* tetragonal PdPt7S8 [P-4], (121) surface plane: r2SCAN specific surface energy 1.1 J/m²
* YTcRu [Imma], (110) surface: r2SCAN specific surface energy 2.0 J/m²
* hexagonal Mo2P [P-62m]: r²SCAN, from the Fermi surface mean plasma frequency 4.01 eV
* tetragonal V2O5 [P4/n]: r2SCAN shear elastic modulus 31 GPa, tensile modulus 69 GPa
* half-Heusler MgPtSb [F-43m]: r2SCAN B0 105 GPa
* hexagonal ZnB4N4 [P-6m2]: r²SCAN+rVV10 formation energy -1.2 eV/atom
* monoclinic AgAuAs2Te2 [C2]: r²SCAN+rVV10 calculated energy gap 0.6 eV
* cubic CaHfF6: r2SCAN low-frequency dielectric constant 5